Computed values

At the GGA-PBEsol level, GeSi₅W₃ (Cm) (applied [001]–[010] shear of +1.5%) (remark: doubtful) shows a density of states N(E) averaged over approximately E_F ± 0.2 eV of 0.119 states/eV per atom.

According to GGA-PBEsol, AsB₄N₃ (Pmm2) (+0.5% (100) biaxial strain) has a density of states N(E) averaged over approximately E_F ± 0.2 eV of 0.052 states/eV per atom, a ΔE vs. the undeformed cell of 0.620 meV per atom and a mean biaxial stress (tension positive) of 3.271 GPa.

At the rSCAN level, Sb4Se2STe3 (Cm) (remark: doubtful: the average over energy may be far from the value at the Fermi level itself, and can even change the other way) shows a density of states N(E) averaged over approximately E_F ± 0.2 eV of 0.177 states/eV per atom.

At the MS2 level, ZrW2N3 (Immm) (on the lattice of ZrTi2N3) shows a density of states N(E) averaged over approximately E_F ± 0.2 eV of 0.529 states/eV per atom.

According to GGA-PBEsol, AgCuS (P4/nmm) (at a pressure of 4 GPa) (remark: doubtful) has a density of states N(E) averaged over approximately E_F ± 0.2 eV of 0.080 states/eV per atom.

According to DFT-LDA, B2 RuTa has a density of states N(E) averaged over approximately E_F ± 0.2 eV of 1.439 states/eV per atom and an average band velocity magnitude at E_F of 3.268 10⁵ m/s.

According to GGA-PBEsol, Mo₃W₄ (Fmmm) has a density of states N(E) averaged over approximately E_F ± 0.2 eV of 0.535 states/eV per atom.

At the r²SCAN level, BeCGeTe (I2₁2₁2₁) (keeping the BeSnCTe lattice) (remark: doubtful) shows a density of states N(E) averaged over approximately E_F ± 0.2 eV of 0.083 states/eV per atom.

According to GGA-PBEsol, R8 Ge has a density of states N(E) averaged over approximately E_F ± 0.2 eV of 0.133 states/eV per atom, an arithmetic mean of the Voigt and Reuss shear moduli of 43.84 GPa, a VRH Young's modulus of 107.1 GPa, an elastic stiffness coefficient c11 of 131.0 GPa, an elastic stiffness coefficient c12 of 38.65 GPa and an elastic stiffness coefficient c13 of 34.12 GPa. Experimentally, Ge (Fd-3m) has a shear modulus of 54.8 GPa and a Young's modulus of 131.6 GPa (isotropic aggregate from single-crystal elastic data).

At the GGA-PBEsol level, HfPPtSi (P4/nmm) shows a density of states N(E) averaged over approximately E_F ± 0.2 eV of 0.427 states/eV per atom.

At the rev-vdW-DF2 level, CSiSnTa (R3m) shows a density of states N(E) averaged over approximately E_F ± 0.2 eV of 0.549 states/eV per atom and an average band velocity magnitude at E_F of 4.582 10⁵ m/s.

According to TPSS, CdMg₂Pb (Pmm2) (-3% (100) biaxial strain) (remark: doubtful: the k-mesh, or the interpolation on it, may be too coarse) has a density of states N(E) averaged over approximately E_F ± 0.2 eV of 0.401 states/eV per atom and an average band velocity magnitude at E_F of 9.459 10⁵ m/s.

According to rSCAN, Ru (+1.5% (0001) biaxial strain) has a density of states N(E) averaged over approximately E_F ± 0.2 eV of 0.771 states/eV per atom and an average band velocity magnitude at E_F of 6.938 10⁵ m/s.

At the GGA-PBEsol level, Ag shows a density of states N(E) averaged over approximately E_F ± 0.2 eV of 0.263 states/eV per atom, an average band velocity magnitude at E_F of 14.19 10⁵ m/s, an arithmetic mean of the Voigt and Reuss shear moduli of 35.39 GPa, a VRH Young's modulus of 96.57 GPa, an elastic stiffness coefficient c11 of 143.9 GPa and an elastic stiffness coefficient c12 of 106.2 GPa. In experiments on it, the shear modulus is 30.3 GPa (293 K, isotropic aggregate), the Young's modulus is 76 GPa (fcc, annealed), the C11 is 124 GPa (single crystal, 300 K) and the C12 is 93.4 GPa (fcc, 298 K).

According to GGA-PBE, HfNiSi₂ (Pmma) (at a pressure of 12 GPa) has a density of states N(E) averaged over approximately E_F ± 0.2 eV of 0.482 states/eV per atom.

At the GGA-PBE level, NiAs-type MoN (P63/mmc) (-1% uniaxial strain along [1-100]) (remark: doubtful: the k-mesh, or the interpolation on it, may be too coarse) shows a density of states N(E) averaged over approximately E_F ± 0.2 eV of 0.476 states/eV per atom and an average band velocity magnitude at E_F of 6.845 10⁵ m/s.

At the WC level, N₂TiW (P4/mmm) shows a density of states N(E) averaged over approximately E_F ± 0.2 eV of 0.556 states/eV per atom and an average band velocity magnitude at E_F of 6.326 10⁵ m/s.

At the DFT-LDA level, CaCdSb (P6̄2m) shows a density of states N(E) averaged over approximately E_F ± 0.2 eV of 0.508 states/eV per atom.

At the GGA-PBEsol level, AuBi₂CuSn₆ (C2) shows a density of states N(E) averaged over approximately E_F ± 0.2 eV of 0.465 states/eV per atom.

According to GGA-PBE, AlRu (Pm3̄m) (keeping the CoAl lattice) has a density of states N(E) averaged over approximately E_F ± 0.2 eV of 0.654 states/eV per atom, an average band velocity magnitude at E_F of 6.530 10⁵ m/s, an arithmetic mean of the Voigt and Reuss shear moduli of 171.7 GPa, a VRH Young's modulus of 448.1 GPa, an elastic stiffness coefficient c11 of 561.2 GPa and an elastic stiffness coefficient c12 of 293.8 GPa. Experimentally, unstrained AlRu (B2, Pm-3m) has a Young's modulus of 267 GPa.

At the PBEsol+D3(BJ) level, AsBiGa₂ (P4̄m2) shows a density of states N(E) averaged over approximately E_F ± 0.2 eV of 0.416 states/eV per atom.

According to GGA-PBEsol, Al₃Sc₂Zr₂ (P6/mmm) (keeping the Sc₂Ta₂Al₃ lattice) has a density of states N(E) averaged over approximately E_F ± 0.2 eV of 0.755 states/eV per atom.

At the RPBE level, AlPtW₆ (Pm3̄) shows a density of states N(E) averaged over approximately E_F ± 0.2 eV of 0.432 states/eV per atom.

According to GGA-PBEsol, As₅ScV₃ (P6̄2m) (at a pressure of 6 GPa) has a density of states N(E) averaged over approximately E_F ± 0.2 eV of 0.732 states/eV per atom, a spin polarisation near the Fermi level of 23.10 % and a maximum site-projected spin moment of 0.660 μB.